DFT results

adsorbate-free Cu(111), Cl atom (bonded to Hf, and to Cu of the surface) of intact adsorbed HfCp2Cl2, at a coverage of 1.14/nm²; r2SCAN ΔSCF on r2SCAN+rVV10 geometries (remark: its lab check passed, but had no case like this); core-level Cl 2p3/2 binding energy (from the Fermi level, calibrated to one measured line) 198.91 eV
aqueous conversion of [Mn(C3H2O4)(H2O)4] (octahedral, sextet, ligand bound by 2 carboxyl O) to [Mn(C3H2O4)(H2O)5] (octahedral, sextet, ligand bound by 1 carboxyl O), balanced by liquid water; ligand, in any protonation state: malonate; ωB97M-V/SMD//B3LYP-D4 with no outer waters (remark: not checked against measurements); standard Gibbs energy change at 25 °C 21.6 kJ/mol
[Bi(NH$_{3}$)$_{2}$(H$_{2}$O)$_{6}$]3+ (solvent: water), dodecahedral geometry, singlet state; ωB97M-V/SMD//B3LYP-D4 with no outer waters; intrinsic atomic orbital charge on Bi 1.75 e; mean intrinsic atomic orbital charge per ammonia ligand 0.27 e; mean intrinsic atomic orbital charge per water ligand 0.12 e; intrinsic atomic orbital charge on the most positive H 0.433 e
polar o-phase (Pca21) ZrO$_{2}$ (111) film with 10 layers of metal ions and vacuum on both sides, spontaneous polarization along c, positive termination takes up 1 OH⁻ and negative termination 1 H⁺, both per 46 Å²; one-shot HSE06 on r2SCAN+rVV10 orbitals and geometries (remark: not checked against measurements); surface energy (mean of both faces, relative to the crystal and free H2O at 0 K) 0.92 J/m2; energy relative to the bulk monoclinic (P21/c) phase and free H2O at 0 K 193.2 meV per cation; energy of the crystal that it was cut from relative to the bulk monoclinic (P21/c) phase 62.4 meV per cation; energy change from the bare film (per pair of charges put on the faces, taking up H2O, negative if favorable) -2.607 eV